Simulation summary

amorphous InGaZnO4 of low density (5.53 g/cm³), Zn atom (bonded to 3 O; to 4 O without the defect; 2.74 Å from the defect) at interstitial H (charge -1; as a hydroxyl; nearest metals Ga at 2.4 Å, Ga at 2.5 Å, Zn at 2.5 Å, Zn at 2.7 Å and In at 2.9 Å) / r2SCAN (remark: such values missed their lab check; a learned potential made the glass; metals trap two of the electrons, and in HSE06 such forms are almost never as stable as charge +1; includes a lasting rearrangement of the glass) / nuclear quadrupole coupling constant C_Q of ⁶⁷Zn 52.9 MHz / asymmetry parameter η of the electric field gradient tensor 0.36